DFT results

When SiBrI3 adsorbed on a Si-terminated ZrSi2(021) slab (axes c < a < b) is calculated with rev-vdW-DF2 (remark: an adsorbed state has a lower form, perhaps behind a barrier; some starts fell apart, so it may be short-lived), the shortest adsorbate-to-substrate I–Zr bond distance is 3.14 angstrom, the intra-adsorbate Br–Si bond length is 2.25 angstrom and the maximum Si-I bond length within the adsorbate is 2.70 angstrom.